First-principles data

With r2SCAN+rVV10, we obtain for the Pnma YCuS2(100)/F-43m GaAs(100) interface a work of separation of 0.638 J/m², a shortest distance across of 2.49 Å and an interface dipole of -0.168 eV.

Calculations on an InAs/AlSb heterostructure grown on InP0.625Sb0.375(001) with HSE06 + SOC yield an electron barrier from the first layer into the second of 1.41 eV, a hole barrier from the first layer into the second of -0.166 eV, a calculated first layer's gap of 0.238 eV and a calculated second layer's gap of 1.48 eV. Experimentally, the interface of AlSb with InAs has a conduction band offset of 1.35 eV (AlSb's edge is the higher, InAs Gamma minimum to AlSb X minima) and a valence band offset of 0.13 eV (AlSb's edge is the higher, (001) face).